Computed values

Task: estimate the r2SCAN + Landauer transport result for Cl at the Σ13 (320)[001] symmetric tilt grain boundary in fcc Cu (substituting for Cu, 4.34 solute atoms per nm²) (remark: this method missed its lab check on pure metals' clean boundaries; the solute changed the boundary's structure; may not be converged).
Answer: Δγ_GB (specific resistance change from the clean GB) 0.811 fΩ m², areal resistance 0.928 fΩ m², average reflection probability R 52.0 % and Landauer–Büttiker conductance per unit area 0.5599 ×10¹⁵ S/m²

Q: What does LAK + Landauer transport give for the Σ7(321)[-111] symmetric tilt GB of CsCl-type NiAl with Si replacing Al (GB solute coverage = 3.26 atoms nm⁻²) (remark: the same calculation in r2SCAN missed its lab check on pure metals' clean boundaries; may not be converged)?
A: The Δγ_GB (specific resistance change from the clean GB) is 0.072 fΩ m², the areal resistance is 0.862 fΩ m², the average reflection probability R is 47.4 % and the Landauer–Büttiker conductance per unit area is 0.5493 ×10¹⁵ S/m².

Task: estimate the LAK + Landauer transport result for the hcp-Ru (21-31) twin boundary (solute: W) (occupying Ru lattice sites, 3.21 solutes per nm²) (remark: the same calculation in r2SCAN missed its lab check on pure metals' clean boundaries; may not be converged).
Answer: Δγ_GB (specific resistance change from the clean GB) 0.087 fΩ m², areal resistance 0.866 fΩ m², average reflection probability R 56.8 % and Landauer–Büttiker conductance per unit area 0.6559 ×10¹⁵ S/m²

Q: What does PBEsol + Landauer transport give for the silicon-containing Σ = 3 (112)[1-10] symmetrical tilt boundary in face-centred cubic Ir (occupying Ir lattice sites, 1.38 solutes per nm²) (remark: the same calculation in r2SCAN missed its lab check on pure metals' clean boundaries; may not be converged)?
A: The Δγ_GB (specific resistance change from the clean GB) is 0.065 fΩ m², the areal resistance is 0.628 fΩ m², the average reflection probability R is 55.8 % and the Landauer–Büttiker conductance per unit area is 0.8891 ×10¹⁵ S/m².